Formula  System  Theory  Remark  Stable charge state q for EF at valence-band maximum of β-Ga2O3 [e]  Most stable charge state q with Fermi level at the conduction-band minimum of β-Ga2O3 [e]
W on Ga's site near the interface of amorphous Al2O3 on β-Ga2O3(-201)  7.0 Å into the β-Ga2O3 from interface 1  HISS  one site in one model; shallow levels aren't counted  3  0.00